Simulation summary

single Ge adatom on 1L h-BN
functional: HSE06+D3(BJ)//r2SCAN+rVV10
remark: not checked against measurements
adsorption energy from the free atom (negative if bound): -0.663 eV

single N atom adsorbed on the pristine β-Si3N4(0001) surface
functional: rev-vdW-DF2
remark: not checked against measurements; the surface is metastable, as it has a lower form
adsorption energy from the free atom (negative if bound): -4.079 eV

adsorbed N monomer on clean α-Al2O3(0001)
functional: rev-vdW-DF2
remark: not checked against measurements
adsorption energy from the free atom (negative if bound): -1.295 eV

a single Ru adatom on monolayer 1T-HfSe2
functional: r2SCAN+rVV10
remark: this method missed its lab check on metal adatoms
adsorption energy from the free atom (negative if bound): -4.346 eV

isolated W adatom on Cu(100) with 25% Ge in the top layer
functional: r2SCAN+rVV10
remark: this method missed its lab check on metal adatoms; the adatom is metastable, as it's lower once it enters or rearranges the surface; functionals disagree on its spin; the added element's arrangement is assumed
adsorption energy from the free atom (negative if bound): -3.336 eV

single P adatom on 1L-MoSe2
functional: PBEsol
remark: not checked against measurements
adsorption energy from the free atom (negative if bound): -0.788 eV

a single Hf adatom on bare β-Mo2N(001)
functional: RPBE
remark: the same calculation in r2SCAN+rVV10 missed its lab check on metal adatoms
adsorption energy from the free atom (negative if bound): -4.786 eV

single niobium atom on the (110) face of tantalum
functional: RPBE
remark: the same calculation in r2SCAN+rVV10 missed its lab check on metal adatoms; functionals disagree on its spin
adsorption energy from the free atom (negative if bound): -5.470 eV

single iron atom on the (0001) face of zinc
functional: r2SCAN+rVV10
remark: this method missed its lab check on metal adatoms
adsorption energy from the free atom (negative if bound): -2.065 eV

single C atom adsorbed on monolayer 1T-SnS2
functional: HSE06+D3(BJ)//r2SCAN+rVV10
remark: not checked against measurements; the adatom is metastable, as it's lower once it enters or rearranges the surface; the program warned about an electronic state; may depend on the cell and k-mesh
adsorption energy from the free atom (negative if bound): -3.563 eV

individual Nb atom on an uncovered ZrN(100) substrate
functional: RPBE
remark: the same calculation in r2SCAN+rVV10 missed its lab check on metal adatoms; the program warned about an electronic state
adsorption energy from the free atom (negative if bound): -3.355 eV

single adsorbed iridium atom on (111)-oriented platinum strained 1.5% in biaxial tension
functional: RPBE
remark: the same calculation in r2SCAN+rVV10 missed its lab check on metal adatoms; the program warned about an electronic state; functionals disagree on its spin
adsorption energy from the free atom (negative if bound): -4.624 eV

single Hf atom adsorbed on monolayer 1T-HfS2
functional: rev-vdW-DF2
remark: the same calculation in r2SCAN+rVV10 missed its lab check on metal adatoms
adsorption energy from the free atom (negative if bound): -5.033 eV

individual Os atom on an uncovered InAs(110) substrate
functional: rev-vdW-DF2
remark: the same calculation in r2SCAN+rVV10 missed its lab check on metal adatoms; a lower site may have been missed; the adatom is metastable, as it's lower once it enters or rearranges the surface
adsorption energy from the free atom (negative if bound): -4.052 eV

a single Pd adatom on Ru(10-10)
functional: PBEsol
remark: the same calculation in r2SCAN+rVV10 missed its lab check on metal adatoms
adsorption energy from the free atom (negative if bound): -4.705 eV

single germanium atom on the (110) face of aluminum
functional: PBEsol
remark: not checked against measurements
adsorption energy from the free atom (negative if bound): -4.799 eV